an intermediate of the gas-phase oxygen transfer Ir(CH2CHCH2)(CO)3 + N2O → IrO(CH2CHCH2)(CO)3 + N2 (singlet, in which the incoming O or N is bound to a CO's carbon) was studied in ωB97X-D3(BJ), where its N-O distance (bond that the reaction breaks) equals 3.33 Å, its N-O Mayer bond order (bond that the reaction breaks) equals 0.00, its Ir-O distance (bond that the reaction forms) equals 2.15 Å and its Ir-O Mayer bond order (bond that the reaction forms) equals 0.46.
Within ωB97X-D3(BJ), the transition state of the gas-phase oxygen transfer NbHCp2 + N2O → NbH(O)Cp2 + N2 (singlet path) is found to have a N-O distance (breaking bond) of 1.75 Å, a N-O Mayer bond order (breaking bond) of 0.54, a Nb-O distance (forming bond) of 1.94 Å and a Nb-O Mayer bond order (forming bond) of 1.25.